First-principles data

Within r²SCAN, ZrSi (zirconium monosilicide) (space group Cmmm) (lattice fixed to that of TaSi) is found to have an electronic DOS in a window of about ±0.2 eV centered on the Fermi energy of 0.450 states/eV per atom and a mean Fermi velocity ⟨v$_F$⟩ of 4.997 10⁵ m/s.